DFT results

C40 TaGe₂ was studied in optB86b-vdW, where its electronic DOS in a window of about ±0.2 eV centered on the Fermi energy equals 0.373 states/eV per atom.
Within WC, In₅CN₄ [I4/m] is found to have an electronic DOS in a window of about ±0.2 eV centered on the Fermi energy of 0.468 states/eV per atom.
Within DFT (r2SCAN), Hf₂Pt₆B [Fm3̄m] is found to have an electronic DOS in a window of about ±0.2 eV centered on the Fermi energy of 0.912 states/eV per atom.
VNi [P4/mmm] (-0.5% uniaxial strain along [001]) was studied in rSCAN, where its electronic DOS in a window of about ±0.2 eV centered on the Fermi energy equals 0.909 states/eV per atom and its mean Fermi velocity ⟨v_F⟩ equals 3.743 10⁵ m/s.